When the reaction O-Mn(iPr-amd)* + H2 → O-MnH* + HiPr-amd (co-reactant's ligand exchange; following O-H* + Mn(iPr-amd)2 → O-Mn(iPr-amd)* + HiPr-amd; the grafted Mn is bonded to one O and one OH of the surface; iPr-amd = N,N'-diisopropylacetamidinato) on low-cristobalite SiO₂(101) with 4.9 single silanol groups per square nanometre (1.63 nm² cell) is calculated with HSE06-D3(BJ)//r²SCAN+rVV10 (remark: r2SCAN+rVV10 missed its lab check on barriers; a lower path may exist), the forward reaction barrier from the adsorbed state is 1.03 eV, the ETS − E(separated reactants) is 0.93 eV, the Ea,rev (from adsorbed products) is 0.99 eV and the maximum uphill energy along the full pathway through desorption, from any state to any later one is 1.55 eV.